GGA-PBE run on hawleyite (cadmium sulfide) finished: B0 = 54 GPa; vs experiment: CdS (P63mc): bulk modulus 64.3 GPa